Simulation summary

crystal  symmetry  system  method  result
Mn2Ge  P63/mmc  biaxially strained by -1% in the (0001) plane  DFT (r2SCAN)  volume 13.5 A^3/atom
CaZrSb  P4/nmm  -  WC  computed band gap 0.00 eV
Hf2BaKO6  Fm-3m  -  DFT (LDA)  N(E) within ~0.2 eV of EF 0.579 states/eV per atom
NbHfN2  P-6m2  1/1 superlattice  DFT (r2SCAN)  ab-plane electron-phonon resistivity at room temperature 48.80 μΩ cm; phonon contribution to the c-axis resistivity at room temperature 22.18 μΩ cm; EPC constant λ 0.592; conduction-electron mean free path at room temperature 4.355 nm